DFT results

| Formula | Space group | System | Theory | Theoretical E_gap [eV] |
|---|---|---|---|---|
| SnGe7Si4 | P1, no. 1 | -1.6% equibiaxial strain in (001) | WC | 0.30 |